Task: estimate the DFT-PBEsol result for IrZrAs (space group No. 187) (remark: without LO-TO splitting).
Answer: highest-frequency Γ mode without LO–TO splitting 237 cm^-1

Task: estimate the DFT-PBEsol result for neutral V_Pd in CuPd2Ca2 (space group No. 71) (30 atoms/cell).
Answer: D(E) averaged from about 0.4 eV below to about 0.4 eV above E_F 0.386 states/eV per atom

Q: What does DFT-HSE06 give for the (1 1 0) facet of NiRu2Hf3 (space group No. 123) (6.8 Å thin film)?
A: The theoretical band-gap energy is 0.00 eV.

Task: estimate the mBEEF result for Cr3Si4 (space group No. 139) (remark: doubtful: it includes the strain energy of another functional's geometry).
Answer: heat of formation -0.11 eV per atom